Crystal & Space group & Method & Net moment [μB/atom] \\
\hline
AgFeRh4Al2 & P4/mmm & r²SCAN+SOC & 0.6 \\